First-principles data

HfZr5N6 (C2/m) by DFT (r2SCAN) -> formation energy -2.0 eV/atom